Computed values

- amorphous SiO2 with a surface OH density of 4.1 nm⁻², etch step (*O)3SiCl + HF(g) → (*O)2SiClF + *OH (HF breaking the Si-O back bond), reaction site: Si, initial bonds to O: 1.61, 1.63 and 1.64 Å, to Cl: 2.01 Å, bond broken: 1.64 Å, cell area: 1.45 nm²: rev-vdW-DF2//r²SCAN+rVV10 (remark: r2SCAN+rVV10 missed its lab check on barriers; one patch of a glass that a learned potential made; one site of one small amorphous model; the surface is metastable, as it has a lower form) forward barrier from the adsorbed state 1.29 eV, ΔE‡ measured from the separated reactants 0.65 eV, ΔE‡_rev 1.82 eV
- otherwise hydrogen-terminated Si(110) surface, reaction SiH2Br2(g) → SiH2Br* + Br* (dissociative adsorption) at two bonded surface atoms (bare Si and bare Si), computational cell spanning 1.25 nm^2: HSE06-D3(BJ)//r²SCAN+rVV10 with a CCSD(T) cluster correction (remark: r2SCAN+rVV10 missed its lab check on barriers) forward barrier from the adsorbed state 0.05 eV, E(TS) − E(separated reactants) -0.47 eV, ΔE‡_rev 2.21 eV, overall activation energy (maximum energy increase from any state to any later state) 0.05 eV